DFT-LDA gives ZrClF in P63/mmc a mass per unit volume of 3.794 g/cm³, an average nearest-neighbor distance of 2.189 Å, a unit-cell edge length a of 4.222 Å, a cell parameter along the c axis of 8.260 Å and a mean Zr–neighbor distance (2 nearest neighbors) of 2.065 Å.

DFT (PBEsol) gives BaSrPt2Al2 in Pmm2 (2 + 2 superlattice) a volume of 25.5 Å3/atom.

PET-OMat-S (machine-learned potential) gives TaZrNbN3 in P3m1 a heat of formation of -1.23 eV atom⁻¹.

MS2 gives a free-standing 2D crystal of GeSb2S4 a theoretical band-gap energy of 0.20 eV.